Pd6Ca2As2P3 (I4/mmm)
functional: r2SCAN
permittivity at 633 nm (ε1): 0.10
permittivity at 633 nm (ε2): 12

Sc3ZnN2 (P6_3/mmc)
functional: r2SCAN
volume: 14 Å³/atom

PdSb3 (Im-3)
functional: r²SCAN+rVV10
colour CIELAB (L*): 81
colour CIELAB (a*): 1
colour CIELAB (b*): 5
colour CIELAB (C*): 5

Mo2CoPt (Pmmm)
functional: r2SCAN
width of hyperbolic range: 0.00 eV
mean interband ε2 from 800 to 2500 nm: 65